Calculated properties

## SnCdAg2Se2S2 (Fmm2, #42), H at an interstitial site
HSE06 results
transition level above valence band (+1/0): 0.89 eV
transition level below conduction band (+1/0): 0.01 eV

## alpha-quartz SiO2 (P3221), As on Si's site next to B on Si's site
r2SCAN results
remark: the host may rearrange around As_Si–B_Si(-2)
transition level above valence band (0/-2): 4.45 eV

## MgLi2Br4 (Cmmm, #65), Br vacancy, on the 4g position, fractional coordinates 0.26, 0, 0
DD-RSH-CAM results
remark: further charges may be stable
transition level above valence band (+1/-1): 5.57 eV
transition level below conduction band (+1/-1): 1.89 eV

## HfS3 (P21/m, #11), P-for-S substitution, site multiplicity 2, Wyckoff letter e, coordinates 0.03 0.25 0.83
HSE06 results
transition level above valence band (+3/+2): 0.37 eV
transition level below conduction band (+3/+2): 1.61 eV
transition level above valence band (+2/+1): 0.39 eV
transition level below conduction band (+2/+1): 1.58 eV
transition level above valence band (+1/0): 1.15 eV
transition level below conduction band (+1/0): 0.82 eV

## LuBi3O6 (R-3), interstitial H
DD-RSH-CAM results
transition level above valence band (+1/-1): 3.30 eV
transition level below conduction band (+1/-1): 0.80 eV

## ZnBa2Si2O7 (C2/c, #15), P-for-Si substitution
r²SCAN with HSE06 band edges results
transition level above valence band (+1/-1): 5.08 eV
transition level below conduction band (+1/-1): 0.83 eV

## kesterite SnZnCu2Se4, Mg-for-Cu substitution, direct coordinates 0 0.5 0.25, Wyckoff symbol 2c
r²SCAN with HSE06 band edges results
transition level above valence band (+1/0): 0.77 eV
transition level below conduction band (+1/0): 0.01 eV

## olivine-type Ca2SiS4, F-for-S substitution, Wyckoff position 8d at (0.17, 0.54, 0.27)
r²SCAN with HSE06 band edges results
transition level above valence band (+1/-1): 2.85 eV
transition level below conduction band (+1/-1): 1.40 eV

## GeSb4S7 (P21/m, #11), H at an interstitial site
r²SCAN+rVV10 with HSE06 band edges results
transition level above valence band (+1/-1): 1.06 eV
transition level below conduction band (+1/-1): 0.57 eV

## rutile SnO2 (P42/mnm), Si on Sn's site
HSE06 results
transition level above valence band (+1/0): 0.48 eV
transition level below conduction band (+1/0): 2.36 eV

## CaB4S7 (Pmn21, #31), Fe-for-Ca substitution
r²SCAN with HSE06 band edges results
transition level above valence band (+1/0): 0.50 eV
transition level below conduction band (+1/0): 3.27 eV
transition level above valence band (0/-1): 2.47 eV
transition level below conduction band (0/-1): 1.30 eV

## YMgAlSe4 (Imma), Mg on Al's site
r²SCAN+rVV10 with HSE06 band edges results
transition level above valence band (0/-1): 0.05 eV
transition level below conduction band (0/-1): 1.34 eV

## AlGa3P4 (P-43m, #215), P vacancy
r²SCAN with HSE06 band edges results
remark: further charges may be stable
transition level above valence band (-1/-3): 2.01 eV
transition level below conduction band (-1/-3): 0.28 eV

## wurtzite ZnO (P63mc), Si on Zn's site next to interstitial H
r2SCAN results
transition level above valence band (+3/+1): 1.32 eV

## BaHfSi3O9 (P-6c2), Ba vacancy
r²SCAN with HSE06 band edges results
remark: further charges may be stable
transition level above valence band (-1/-2): 1.80 eV
transition level below conduction band (-1/-2): 4.67 eV

## Ruddlesden-Popper Al2La2SrO7 (I4/mmm, #139), O vacancy, Wyckoff site 2b, x = 0, y = 0, z = 0.5
DD-RSH-CAM results
remark: further charges may be stable
transition level above valence band (+2/+1): 4.49 eV
transition level below conduction band (+2/+1): 1.15 eV
transition level above valence band (+1/0): 5.05 eV
transition level below conduction band (+1/0): 0.58 eV

## Cu2CdGeSe4 (Pmn21), Cu vacancy
HSE06 results
transition level above valence band (0/-1): 0.05 eV
transition level below conduction band (0/-1): 0.89 eV

## PdRb2F6 (Fm-3m, #225), F self-interstitial
HSE06 results
transition level above valence band (0/-1): 3.42 eV
transition level below conduction band (0/-1): 1.19 eV

## ZB GaAs, C-for-As substitution
HSE06 results
transition level above valence band (0/-1): 0.03 eV
transition level below conduction band (0/-1): 1.32 eV
experimental value: GaAs (F-43m): defect level above the valence band 27 meV (for C, acceptor, on As site), defect level above the valence band 26.6 meV (for C, acceptor, on As site)

## C7H10Al3FNO12P3 (P-1, #2), P vacancy, lattice site 2i, frac. coords [0.35, 0.83, 0.86]
HSE06 results
transition level above valence band (+2/+1): 0.68 eV
transition level below conduction band (+2/+1): 4.50 eV
transition level above valence band (+1/0): 2.75 eV
transition level below conduction band (+1/0): 2.44 eV
transition level above valence band (0/-1): 3.49 eV
transition level below conduction band (0/-1): 1.69 eV

## HgAg2GeS4 (I-42m, #121), antisite Hg on the Ge sublattice
HSE06 results
transition level above valence band (-1/-2): 0.68 eV
transition level below conduction band (-1/-2): 0.54 eV

## β-GeS2, Ge self-interstitial
HSE06 results
remark: further charges may be stable
transition level above valence band (+2/0): 1.54 eV
transition level below conduction band (+2/0): 1.93 eV
transition level above valence band (0/-2): 3.13 eV
transition level below conduction band (0/-2): 0.33 eV

## CaMg2N2 (P-3m1), Mg vacancy
r²SCAN with HSE06 band edges results
transition level above valence band (-1/-2): 1.10 eV
transition level below conduction band (-1/-2): 2.15 eV

## Cu3NbSe2S2 (Cmm2), Co on Nb's site
r²SCAN with HSE06 band edges results
transition level above valence band (+1/0): 0.32 eV
transition level below conduction band (+1/0): 1.99 eV
transition level above valence band (0/-1): 1.09 eV
transition level below conduction band (0/-1): 1.22 eV
transition level above valence band (-1/-2): 2.20 eV
transition level below conduction band (-1/-2): 0.12 eV

## clinoenstatite (MgSiO3) (P21/c), interstitial H
DD-RSH-CAM results
transition level above valence band (+1/-1): 6.53 eV
transition level below conduction band (+1/-1): 2.79 eV

## ZnMg2O3 (Cmc21, #36), F-for-O substitution, Wyckoff site 4a, x = 0, y = 0.33, z = 0.89
r²SCAN with HSE06 band edges results
transition level above valence band (+1/0): 4.19 eV
transition level below conduction band (+1/0): 0.11 eV

## beta-Ga2O3, C–vacancy defect pair (C_O–V_O)
PBE0 results
remark: the host may rearrange around C_O–v_O(+4)
transition level above valence band (+4/+2): 2.07 eV

## In2Se2S (C2/m, #12), antisite S on the Se sublattice, lattice site 4i, frac. coords [0.1, 0, 0.81]
r²SCAN+rVV10 with HSE06 band edges results
remark: The perfect crystal gains by a distortion that a defect or a carrier set off in another calculation, so it is probably unstable at 0 K, and these numbers are for the undistorted form
transition level above valence band (+1/0): 0.03 eV
transition level below conduction band (+1/0): 1.96 eV

## HfZrO4 (Pc), Sr on Hf's site next to W on Hf's site, an ordered alloy
r2SCAN results
transition level above valence band (0/-1): 2.81 eV
transition level above valence band (-1/-2): 3.22 eV
transition level above valence band (-2/-3): 4.19 eV

## Sr2Ge2Se5 (P21/c, #14), Br-for-Se substitution, site multiplicity 4, Wyckoff letter e, coordinates 0.32 0.51 0.29
r²SCAN+rVV10 with HSE06 band edges results
remark: further charges may be stable
transition level above valence band (+1/-1): 1.88 eV
transition level below conduction band (+1/-1): 0.27 eV

## pyrite-type MgSe2 (Pa-3), Br on Se's site
HSE06 results
transition level above valence band (+1/0): 0.54 eV
transition level below conduction band (+1/0): 2.09 eV
transition level above valence band (0/-1): 1.36 eV
transition level below conduction band (0/-1): 1.28 eV

## ErNaO2 (C2/c, #15), C-for-O substitution, 8f (0.21, 0.44, 0.21)
HSE06 results
remark: 4f levels left out
transition level above valence band (+4/+3): 2.08 eV
transition level below conduction band (+4/+3): 3.79 eV
transition level above valence band (0/-1): 3.52 eV
transition level below conduction band (0/-1): 2.35 eV
transition level above valence band (-1/-2): 4.30 eV
transition level below conduction band (-1/-2): 1.57 eV